1. 4H-SiC (P63mc), Al on C's site, on the quasi-cubic site of C, net spin 0 μB at charge +5 and 1 μB at charge +4: DD-r2SCAN (remark: it has rearranged away from the named sites; an unsure charge correction; such values missed their lab check) vertical emission energy if radiative (electron capture at charge +5) 2.93 eV, vertical photoionization energy (hole release from charge +5) 0.57 eV
2. monoclinic ZrO2 (P21/c), interstitial C, net spin 0 μB at charge +4 and 1 μB at charge +3, in a metastable form at charge +3: DD-r2SCAN (remark: one charge is never the lowest (negative U); such values missed their lab check) vertical emission energy if radiative (electron capture at charge +4) 0.96 eV, vertical photoionization energy (electron release from charge +3) 4.76 eV